First-principles data

## Sn on Ga's site with added H near the interface of amorphous Al2O3 on β-Ga2O3(-201), 0.5 Å into β-Ga2O3 from interface 1
HSE06 hybrid DFT results
remark: one site in one model; one charge is only metastable; this method missed its lab check
transition level above valence band of β-Ga2O3 (+2/+1): 4.23 eV

## C on O's site near the interface of amorphous SiO2 on β-Ga2O3(-201), 3.2 Å into the β-Ga2O3 from interface 1
HSE06 hybrid DFT results
remark: one site in one model; a metastable level; includes a wider rearrangement of the stack; this method missed its lab check
transition level above valence band of β-Ga2O3 (+3/+2): 1.86 eV
transition level above valence band of β-Ga2O3 (+2/+1): 3.36 eV